Calculated properties

Task: estimate the r²SCAN result for the (101) surface of FeRh4 in I4/mmm (7.9 Å film) (remark: not the ground state; doubtful).
Answer: mean nearest-neighbour (NN) spacing 2.549 Å, film thickness measured between the outermost atomic centers 7.222 Å and shortest nearest-neighbor distance 2.498 Å

Task: estimate the r²SCAN result for a Ga_{In} center in Ag3In in C2/m, no. 12 (1 out of 8).
Answer: substitution energy 0.31 eV

Experimentally, undoped AgAlS2 (chalcopyrite, I-42d) has a band gap of 3.13 eV.
Task: estimate the r²SCAN result for Sn substituting for Ag in AgAlS2 in P3m1 (1 in 9).
Answer: calculated maximum bandgap in the neighbourhood of the Fermi energy 1.244 eV and calculated occupied-unoccupied gap 0.000 eV

Q: What does r²SCAN give for the (110) surface of GdCu2In in Fm-3m (7.0 Å film)?
A: The net magnetization is 1.89 μB per atom.

Q: What does r²SCAN give for a V_{Al}^0 center (next to 8 Al and 4 W) in W2RhAl5 in P4/mmm, no. 123 (supercell size: 32 atoms, reference: pure elements) (remark: doubtful)?
A: The formation energy E_f is 1.92 eV.

Task: estimate the BEEF-vdW result for V2Pt3Pd in Cmmm, no. 65 (remark: doubtful: it includes the strain energy of another functional's geometry).
Answer: E_form -0.35 eV per atom

Q: What does DFT-LDA give for As substituting for S (site 1 of 5) in Hf4ZrS10 in C2/m (5% As) (remark: doubtful)?
A: The total magnetic moment per cell is 0.193 μ_B and the maximum atom-resolved spin moment is 0.072 μ_B.

Q: What does PET-MAD-S 1.6+D3(BJ) (machine-learned potential) give for the (100) surface of BaS3 in Aea2 (6.8 Å film)?
A: The surface energy per unit area is 0.38 J m-2.

Q: What does GGA-PBEsol give for a (0001)-oriented surface of NbW2 in P-3m1, no. 164 (film thickness 11.0 Å)?
A: The surface energy per unit area is 3.32 J m-2.

In the lab, undoped Cu2ZnSiS4 (α, orthorhombic) shows a band gap of 3.04 eV.
Task: estimate the HISS result for a Sb_{Si} center in wurtzite-kesterite Cu2ZnSiS4 (1 out of 4).
Answer: calculated maximum bandgap in the neighbourhood of the Fermi energy 1.277 eV, calculated occupied-unoccupied gap 0.964 eV, total magnetic moment per cell 1 μ_B and maximum atom-resolved spin moment 0.167 μ_B

Task: estimate the HSE result for a V_{In}^0 center (site 4 of 5) in In7GaAs7Sb in Cm, no. 8 (supercell size: 32 atoms, reference: pure elements) (remark: doubtful: it includes the strain energy of another functional's geometry).
Answer: formation energy E_f 3.96 eV

Q: What does GGA-PBEsol give for CdHgZnS3 in P21, no. 4?
A: The average electron effective mass is 0.09 m_e.